Crystal  Symmetry  Case  Method  Vacuum work function [eV]
Mo<sub>3</sub>TlSe<sub>3</sub>  P6<sub>3</sub>/m  (0001) surface plane, 11.2 Å slab  WC  4.59
WMoGe2Si2  Cmmm  (100) surface, 9.3 Å film  r²SCAN  4.35
TiCo<sub>2</sub>Al  P4/mmm  (110) surface plane, 8.3 Å slab  GGA-PBEsol  4.56
CoNi<sub>2</sub>Si<sub>6</sub>  P-3m1  (10-10) surface plane, 13.1 Å slab  GGA-PBEsol  4.84
Ni2GeSi  Pmn21  (010) surface, 10.5 Å film  GGA-PBE  4.38
Cr<sub>3</sub>Fe<sub>2</sub>  C2/m  (100) surface plane, 17.1 Å slab  DFT-LDA  4.64
Fe<sub>3</sub>Sn  P6<sub>3</sub>/mmc  (0001) surface plane, 4.3 Å slab  GGA-PBEsol  4.60
TiIrO<sub>4</sub>  -  (100) thin film, ~10 Å slab cut parallel to the {110} planes of the tetragonal parent structure  GGA-PBEsol  5.90